Simulation summary

When Li4Ni5O10 (C2/m) is calculated with r²SCAN, the E_f is -1.45 eV/atom.
When SrGd2TlN (P4/mmm) is calculated with r²SCAN, the E_f is -0.88 eV/atom.
We ran r²SCAN on Mg2VO4 (Fd-3m) and found that its E_f is -2.81 eV/atom.
When SrIF (P4/nmm) is calculated with HSEsol, the E_f is -3.05 eV/atom.
When Ni3CdH (Pm-3m) is calculated with r²SCAN, the E_f is 0.04 eV/atom.
We ran r²SCAN+U on Rb3Co3F14 (P-1) and found that its E_f is -2.33 eV/atom.
We ran GGA-PBE on MgTe2 (Pnnm) and found that its E_f is -0.54 eV/atom.
When Ni3Fe3O8 (Imm2) is calculated with r²SCAN+U, the E_f is -1.42 eV/atom.
We ran HSE on Ag2RuTaO6 (R-3) and found that its E_f is -1.31 eV/atom.
We ran r²SCAN+rVV10 on KInI2 (R-3m) and found that its E_f is -1.06 eV/atom.
When FeNbBr6 (C2) is calculated with r²SCAN+U, the E_f is -0.96 eV/atom.
In experiments on NbN (phase not stated), the formation enthalpy is -59 kcal/mol (298 K). We ran r²SCAN on cubic NbN and found that its E_f is -1.11 eV/atom.
When Na7Zn2Te (R3m) is calculated with GGA-PBE, the E_f is -0.23 eV/atom.
When MnBe (P63mc) is calculated with r²SCAN, the E_f is -0.05 eV/atom.
We ran r²SCAN on Li2GeTeO6 (C2) and found that its E_f is -1.74 eV/atom.
We ran r²SCAN on Zr3Ti3RuZn2 (P-62m) and found that its E_f is -0.24 eV/atom.
When RuOs9 (R3m) is calculated with r²SCAN, the E_f is 0.03 eV/atom.
When defect chalcopyrite HgGa2Se4 is calculated with r²SCAN, the E_f is -0.61 eV/atom.
We ran r²SCAN on AgBa2O4 (I4/mmm) and found that its E_f is -1.77 eV/atom.
We ran r²SCAN on ZnPtSeO6 (P312) and found that its E_f is -0.83 eV/atom.
We ran r²SCAN+rVV10 on SbB3O6 (C2) and found that its E_f is -2.32 eV/atom.
We ran r²SCAN on B2 MnZn (Pm-3m) and found that its E_f is -0.11 eV/atom.
We ran r²SCAN+rVV10 on Ba2FeAs2 (Ibam) and found that its E_f is -0.99 eV/atom.
When Na2MnScO3F (P63mc) is calculated with r²SCAN+U, the E_f is -2.81 eV/atom.